First-principles data

- cubic FeCo10B3 (Fm-3m): r²SCAN rigidity modulus 84.9 GPa, Young modulus 226 GPa, Poisson's ratio 0.33, mass density 8.13 g/cm3, K 224 GPa, universal anisotropy index (5G_V/G_R + K_V/K_R − 6) 0.65
- tetragonal Fr2ZnF5 (P4/mmm): r²SCAN average Bader volume per Fr atom 38.6 Å3, average Bader volume per Zn atom 7.5 Å3, average Bader volume per F atom 15.3 Å3